Simulation summary

Crystal & Case & Functional & Remark & Segregation energy relative to the film center (negative = favorable) [eV per Al] \\
\hline
freestanding (111)-oriented ZrO2 thin film 6 cation layers thick, cut from the ferroelectric orthorhombic Pca2_1 phase & polar axis c, 1×2 cell, with 2 × (OH⁻ added on the positive face and H⁺ added on the negative face), doped with 2 Al for Zr and 1 O vacancy per 92 Å² cell, dopants in the outermost cation layer at the polarization's positive face & one-shot HSE06 on r²SCAN+rVV10 orbitals and geometries & the same calculation in r2SCAN+rVV10 missed its lab check; includes a lasting rearrangement of the host & -1.410 \\